## Hf1 N4 Ti4 [C2/c, #15]
r2SCAN results
total magnetic moment per atom: 0.00 Bohr magnetons per atom

## Ge1 Pb4 S5 [P1, #1], NSP calculation
r2SCAN results
theoretical density: 6.71 g cm⁻³
crystal binding energy relative to isolated atoms: 3.54 eV per atom